Calculated properties

Within DFT (LDA), anatase TiO$_{2}$ co-doped with 2 Y and 1 W on Ti sites per 16 formula units (most stable configuration found, cell and ions fully relaxed, P1 symmetry, ideal anatase axes (a ≤ b), single-domain response at fixed strain, T = 0 K) (remark: the same calculation in r2SCAN+rVV10 missed its lab check; the cell is polar, so this may be a frozen ferroelectric's response) is found to have an isotropic average of the static dielectric tensor of 38.6, a static dielectric constant along a of 47.2, a b-axis static k value of 46.5 and a static relative permittivity along the c axis of 22.1. a near-interface Ga vacancy, Al$_{2}$O$_{3}$ on As-terminated (001) In$_{0.5}$Ga$_{0.5}$As (IF 1, upper As-terminated (001) In$_{0.5}$Ga$_{0.5}$As face against Al$_{2}$O$_{3}$, depth 8.3 Å in In$_{0.5}$Ga$_{0.5}$As, NN: 4 As) was studied in DFT-r2SCAN (remark: one site in one model; one charge is only metastable; the defect moves or rebonds away from this site; not converged with the cell's size; a broken-symmetry spin state; the same calculation in HSE06 missed its lab check), where its defect transition level (0/-1) above E$_{V}$ of In$_{0.5}$Ga$_{0.5}$As equals 0.37 eV.